According to r²SCAN, Sr2Ca2Al15 [R-3m, No. 166] has a V/N of 20.3 Å^3/atom.
At the r²SCAN level, the (0001) surface of Ti3Tc2Pd [P-3m1] shows a WF of 4.01 eV.